First-principles data

We ran r²SCAN+rVV10 with HSE06 band edges on a film of Cmcm NiB(110) on R-3c AlF3(11-20) (remark: this method failed a lab check: a barrier's change between two metals on one substrate) and found that its Schottky barrier height for electrons is 2.37 eV and its Schottky barrier height for holes is 8.38 eV.
We ran r²SCAN+rVV10 with HSE06 band edges on a film of Fm-3m Au(110) on Imma MgB7(010), lattice match 2 (remark: this method failed a lab check: a barrier's change between two metals on one substrate) and found that its Schottky barrier height for electrons is 1.52 eV and its Schottky barrier height for holes is 0.635 eV.
When P42/mnm IrO2(100) on I41/amd TiO2(101) is calculated with r²SCAN+rVV10 with HSE06 band edges (remark: this method failed a lab check: a barrier's change between two metals on one substrate), the Schottky barrier height for electrons is 0.723 eV and the Schottky barrier height for holes is 2.87 eV.
When a film of Fm-3m ScSb(100) on P6_3/mmc LaSeF(10-14), lattice match 2 is calculated with r²SCAN+rVV10 with HSE06 band edges (remark: this method failed a lab check: a barrier's change between two metals on one substrate), the Schottky barrier height for electrons is 0.391 eV and the Schottky barrier height for holes is 2.06 eV.
We ran r²SCAN+rVV10 with HSE06 band edges on a film of P2_1/c MoO2(10-1) on P-62m CaP(10-10) (remark: this method failed a lab check: a barrier's change between two metals on one substrate) and found that its Schottky barrier height for electrons is 0.558 eV and its Schottky barrier height for holes is 0.468 eV.
When a film of Fm-3m Al(110) on P-4m2 AlInP2(112) [zincblende (110)] is calculated with r²SCAN+rVV10 with HSE06 band edges (remark: this method failed a lab check: a barrier's change between two metals on one substrate), the Schottky barrier height for electrons is 1.15 eV and the Schottky barrier height for holes is 1.03 eV.
We ran r²SCAN+rVV10 with HSE06 band edges on a film of Fm-3m Ag(100) on Ibam SiSe2(110) (remark: this method failed a lab check: a barrier's change between two metals on one substrate) and found that its Schottky barrier height for electrons is 0.317 eV and its Schottky barrier height for holes is 2.34 eV.
We ran r²SCAN+rVV10 with HSE06 band edges on the Ru(0001)/rutile-type GeO2(101) interface and found that its Schottky barrier height for electrons is 0.857 eV.
When a film of Fm-3m Cu(110) on F-43m AlAs(110), lattice match 2 is calculated with r²SCAN+rVV10 with HSE06 band edges (remark: this method failed a lab check: a barrier's change between two metals on one substrate), the Schottky barrier height for electrons is 1.05 eV and the Schottky barrier height for holes is 0.932 eV.
We ran r²SCAN+rVV10 with HSE06 band edges on a film of Fd-3m TiW(111) [bcc (111)] on R-3m RbHoS2(0001), lattice match 2 (remark: this method failed a lab check: a barrier's change between two metals on one substrate; 4f levels left out) and found that its Schottky barrier height for electrons is 2.82 eV and its Schottky barrier height for holes is 0.339 eV.
We ran r²SCAN with HSE06 band edges on a Tm contact to BeTe(110) (remark: this method failed a lab check: a barrier's change between two contacts on one III–V crystal; this method failed a lab check: a barrier's change between two nitrides or other such compounds on Si or Ge; 4f levels left out) and found that its Schottky barrier height for electrons is 0.938 eV and its Schottky barrier height for holes is 1.47 eV.
When a film of Fm-3m NbC(100) on C2/c LuNbO4(110) is calculated with r²SCAN+rVV10 with HSE06 band edges (remark: this method failed a lab check: a barrier's change between two metals on one substrate), the Schottky barrier height for electrons is 1.35 eV and the Schottky barrier height for holes is 3.85 eV.
When Fm-3m ScAs(100) on Cmc21 Bi2GeO5(110), fit 2 is calculated with r²SCAN+rVV10 with HSE06 band edges (remark: this method failed a lab check: a barrier's change between two metals on one substrate), the Schottky barrier height for electrons is 0.426 eV and the Schottky barrier height for holes is 3.11 eV.
When the Ir(001)/CaF2(111) interface is calculated with r²SCAN+rVV10 with HSE06 band edges, the Schottky barrier height for electrons is 4.76 eV.
When a film of P4/mmm MnPt(110) on P-4m2 CdZnTe2(100) [zincblende (110)] is calculated with r²SCAN+rVV10 with HSE06 band edges (remark: this method failed a lab check: a barrier's change between two metals on one substrate), the Schottky barrier height for electrons is 0.286 eV and the Schottky barrier height for holes is 1.24 eV.
We ran r²SCAN+rVV10 with HSE06 band edges on Tl(0001) on Al-ended LiAlO2(101) (γ-LiAlO2 structure) and found that its Schottky barrier height for electrons is 2.77 eV.
We ran r²SCAN+rVV10 with HSE06 band edges on a film of P-6m2 NbN(10-10) on P2_1/m TiS3(001) (remark: this method failed a lab check: a barrier's change between two metals on one substrate) and found that its Schottky barrier height for electrons is 0.521 eV and its Schottky barrier height for holes is 0.566 eV.
We ran r²SCAN+rVV10 with HSE06 band edges on a film of P4/mmm CoPt(100) on P-4m2 HgCdTe2(100) [zincblende (110)] (remark: this method failed a lab check: a barrier's change between two metals on one substrate) and found that its Schottky barrier height for electrons is -0.366 eV and its Schottky barrier height for holes is 0.799 eV.
When a film of Fd-3m ScNi2(110) on F-43m ZnS(110) is calculated with r²SCAN+rVV10 with HSE06 band edges (remark: this method failed a lab check: a barrier's change between two metals on one substrate), the Schottky barrier height for electrons is 1.13 eV and the Schottky barrier height for holes is 2.27 eV.
When a film of P-3m1 Ta2C(10-10) on Cm B4C(010) is calculated with r²SCAN+rVV10 with HSE06 band edges (remark: this method failed a lab check: a barrier's change between two metals on one substrate), the Schottky barrier height for electrons is 2.13 eV and the Schottky barrier height for holes is 1.65 eV.
When a film of P2_1/m HfTe3(001) on Pnnm In4Se3(010) is calculated with r²SCAN+rVV10 with HSE06 band edges (remark: this method failed a lab check: a barrier's change between two metals on one substrate), the Schottky barrier height for electrons is 0.750 eV and the Schottky barrier height for holes is -0.127 eV.
We ran r²SCAN+rVV10 with HSE06 band edges on the Pt(001)/baddeleyite-type HfO2(−111) interface and found that its Schottky barrier height for electrons is 2.78 eV. In experiments on Pt on HfO2, the Schottky barrier for electrons is 3.3 eV (film, from band gap minus valence band offset, XPS).
When R-3m Bi(01-12) on P21/c Mg3P2O8(011) is calculated with r²SCAN+rVV10 with HSE06 band edges (remark: this method failed a lab check: a barrier's change between two metals on one substrate), the Schottky barrier height for electrons is 2.35 eV and the Schottky barrier height for holes is 4.90 eV.
We ran r²SCAN+rVV10 with HSE06 band edges on the TaN(110)–α-In2Se3 monolayer (tetrahedral In down) interface (remark: the sheet didn't stay whole; this method failed a lab check: a barrier's change between two contacts, against spectra) and found that its Schottky barrier height for electrons is 0.527 eV and its Schottky barrier height for holes is 1.01 eV.
We ran r²SCAN+rVV10 with HSE06 band edges on a film of Fm-3m Al(110) on F-43m BeS(110) (remark: this method failed a lab check: a barrier's change between two metals on one substrate) and found that its Schottky barrier height for electrons is 1.05 eV and its Schottky barrier height for holes is 3.03 eV.
We ran r²SCAN+rVV10 with HSE06 band edges on a film of Cmcm Hf3AlN(001) on P4mm BaTiO3(110) (remark: this method failed a lab check: a barrier's change between two metals on one substrate) and found that its Schottky barrier height for electrons is -0.0137 eV and its Schottky barrier height for holes is 3.30 eV.
When a film of Fm-3m Pt(110) on Pnma SrTa2O6(100) is calculated with r²SCAN+rVV10 with HSE06 band edges (remark: this method failed a lab check: a barrier's change between two metals on one substrate), the Schottky barrier height for electrons is 1.55 eV and the Schottky barrier height for holes is 3.26 eV.
We ran r²SCAN+rVV10 with HSE06 band edges on a film of P4/mmm NbIr(101) on Pnma Sr2Sn(100) (remark: this method failed a lab check: a barrier's change between two metals on one substrate) and found that its Schottky barrier height for electrons is 0.527 eV and its Schottky barrier height for holes is 0.000377 eV.
When Pm-3n Nb3Au(100) on Pm-3m CsHgF3(100) is calculated with r²SCAN+rVV10 with HSE06 band edges (remark: this method failed a lab check: a barrier's change between two metals on one substrate), the Schottky barrier height for electrons is -0.225 eV and the Schottky barrier height for holes is 2.56 eV.
When the Mo(100)–MoTe2 monolayer interface is calculated with r²SCAN+rVV10 with HSE06 band edges (remark: the sheet didn't stay whole; this method failed a lab check: a barrier's change between two contacts, against spectra), the Schottky barrier height for electrons is 0.920 eV and the Schottky barrier height for holes is 0.456 eV.
When a film of P6/mmm SrPd5(10-10) on R-3m KTbS2(10-14) is calculated with r²SCAN+rVV10 with HSE06 band edges (remark: this method failed a lab check: a barrier's change between two metals on one substrate; 4f levels left out), the Schottky barrier height for electrons is 1.55 eV and the Schottky barrier height for holes is 1.59 eV.
We ran r²SCAN+rVV10 with HSE06 band edges on a film of P6_3/mmc Ti2AlC(0001) on Immm LiC(101), lattice match 2 (remark: this method failed a lab check: a barrier's change between two metals on one substrate) and found that its Schottky barrier height for electrons is 0.195 eV and its Schottky barrier height for holes is 4.45 eV.